DFT results

According to r2SCAN+rVV10, O3 on chlorine-terminated monoclinic HfO2(-111) with terminal and bridging Cl densities of 2.3 and 6.9 per nm² (coverage 0.76 per nm², intact) (remark: at best metastable, as a reacted form is lower in r2SCAN+rVV10) has a shortest nonbonded O···Cl distance between adsorbate O and surface Cl of 3.01 Å and a largest Δr(O–O) upon adsorption of 0.009 Å.